Simulation summary

Task: estimate the r2SCAN+rVV10 result for SrHgSn [P63mc].
Answer: atomic volume 28.5 Å³ per atom